Calculated properties

Substitutional Ba on the Zr site in monoclinic O₂Zr (charge -1, spin 1/2, about C1 symmetry, nucleus: Zr with 7 O at 2.05 to 2.23 Å, 2.19 Å from the atom with the most spin) was studied in PBEsol on HSE06 geometries (remark: this charge is never the stable one), where its ⁹¹Zr quadrupole coupling constant C_Q equals 21.8 MHz and its Voronoi spin population of the atom equals -0.005 electrons.